Computed values

hybrid DFT (HSE06) gives PbAg$_4$P$_{10}$ (R3m, rhombohedral) a theoretical band gap of 0.78 eV. hybrid DFT (HSE06) gives GeSb4Te6S (P-3m1) a theoretical least direct gap of 0.49 eV, a theoretical band gap with spin-orbit coupling of 0.16 eV and a theoretical least direct gap with spin-orbit coupling of 0.16 eV. r2SCAN shifted to the HSE06 gap gives Rb2LiGa3F12 (R-3m) a refractive index at long wavelengths of 1.42, an electronic permittivity of 2.00, a refractive index at 589 nm of 1.42, a birefringence at long wavelengths of 0.011, a birefringence at 589 nm of 0.011 and a Abbe number of 100. r2SCAN+U+rVV10 predicts that NiAg$_2$Rb$_3$Br$_9$ (P$\bar{3}$m1, trigonal) has a field gradient Vzz (Ag) of -0.26 ×10²¹ V/m², a field gradient's asymmetry (Ag) of 0.00, a field gradient Vzz (Ni) of -0.10 ×10²¹ V/m², a field gradient's asymmetry (Ni) of 0.00, a quadrupole coupling size (Ni) of 0.385 MHz and a highest NQR line (Ni) of 0.193 MHz.